DFT results

GaN [P63mc], Ge on Ga's site at the inversion domain boundary of the type IDB* on (10-10), charge +1 by HSE06 on r2SCAN geometries (remark: not checked against measurements) → segregation energy at the site closest to the fault plane (negative = bound) 0.034 eV, E_seg at the most stable site near the fault, negative for binding -0.105 eV
carborundum [P6₃mc], Li_i at a (4,1)-type SF on the (0001) plane, 4H polytype, Zhdanov notation read towards the Si face, charge state +1 by HSE06 on r2SCAN geometries (VASP) (remark: not checked against measurements; uncertain by about 0.005 eV from the potential step across the fault) → ΔE_seg (most stable site in or adjacent to the polar fault vs. the side where the guest is lower in energy, < 0 if bound) 0.009 eV